{"formula": "monoclinic zirconium titanate (ZrTiO4)", "sg": "Pc", "case": "fixed HfZrO4 cell", "xc": "PBEsol+U", "remark": "doubtful", "hole effective mass mh* harmonically averaged over directions [m_0]": 2.540}